DFT results

- Hf₂O₆Ti in Pbcn, (010) surface: r2SCAN meta-GGA surface energy 1.32 J/m2
- Br₄Rb₂Sr in Pbam: r2SCAN meta-GGA bulk modulus 15 GPa